| Compound | Space group | Theory | Alloy formation enthalpy from the Cm parent compounds Sb3Ga3P2As4 and Sb3Al3P2As4 [meV atom⁻¹] |
|---|---|---|---|
| monoclinic Sb3AlGa2P2As4 | Cm | GGA-PBE | 1.615 |